## orthorhombic CsSmMnSe3 (Cmcm), (021)-oriented surface, outermost layer a half layer of Sm, subsurface Se, from the bulk band edges
r²SCAN+rVV10 results
remark: 4f levels left out
ionization energy: 4.10 eV

## orthorhombic Li3SbS3 (Pna21), (100)-oriented surface, outermost layer S, subsurface Li, from the bulk band edges
r2SCAN meta-GGA results
ionization energy: 5.77 eV

## trigonal Ca2MgO3 (P-3m1), (21-32)-oriented surface, outermost layer Ca2MgO3, subsurface Ca2MgO3, from the bulk band edges
HSE06 hybrid DFT results
ionization energy: 5.16 eV

## monoclinic NbS2Cl2 (C2/m), (001)-oriented surface, outermost layer S, subsurface 2 Cl, S and 2 Nb, from the bulk band edges
HSE06 hybrid DFT results
ionization energy: 6.13 eV